Simulation summary

According to DFT (r2SCAN), the (110) facet of Al5 Mn1 Pd4 (P4/mmm) (slab thickness = 6.4 Å) has a DOS near E_F (about ±0.2 eV) of 0.452 states/eV per atom, a spin polarization near the Fermi level of -11.14 % and a largest local magnetic moment (spin contribution) of 3.987 μB.
According to DFT-PBEsol, a palladium substitutional on phosphorus (site 1 of 4) in monoclinic zinc diphosphide (site fraction 1/32) (remark: doubtful: the cell isn't fully relaxed) has a total spin magnetic moment of the cell of 0.000 μB and a largest local magnetic moment (spin contribution) of 0.000 μB.
At the DFT-PBEsol level, a neutral oxygen-site vacancy (site 5 of 6) in Bi1 N1 O5 Sr1 (P1) (pure-element reservoirs, 32-atom supercell) shows an E_form of 3.87 eV.
At the PET-OMat-S (machine-learned potential) level, the (110) surface of La4YCu5 (P4/mmm) (10.0 Å film) shows a surface formation energy of 0.64 J m⁻².
At the SG4 level, an indium substitutional on tin in barium stannate (Imma) (site fraction 1/6) shows a calculated max. energy gap near E_F of 1.321 eV and a calculated gap between the highest occupied and lowest unoccupied levels of 0.000 eV. Experimentally, undoped BaSnO3 (perovskite, Pm-3m) has a band gap of 3.1 eV.
At the HISS level, Ge1 O6 Sc1 Ta1 (P4_2nm) shows a calculated max. energy gap near E_F of 4.874 eV and a calculated gap between the highest occupied and lowest unoccupied levels of 4.874 eV.
At the DFT (LDA) level, Al1 Ba1 Ga1 S4 (P4/nbm) shows a calculated max. energy gap near E_F of 2.480 eV and a calculated gap between the highest occupied and lowest unoccupied levels of 2.480 eV.
At the optPBE-vdW level, Cu substituting for Cd (site 3 of 4) in Cd7ZnO8 (P4/mmm) (1 in 14) shows a spin polarization near the Fermi level of -43.29 %, a total spin magnetic moment of the cell of 1.127 μB and a largest local magnetic moment (spin contribution) of 0.593 μB.